Calculated properties

We ran r²SCAN on the (10-12) surface of TiBeGe in P6_3/mmc and found that its WF is 4.56 eV. When the (001) surface of Ti3IrO in Pnma is calculated with r²SCAN, the WF is 3.02 eV. We ran r²SCAN on the (010) surface of Nb7O8 in Cmmm and found that its WF is 3.04 eV. When the (111) surface of WPd12 in Im-3 is calculated with r²SCAN, the WF is 4.83 eV.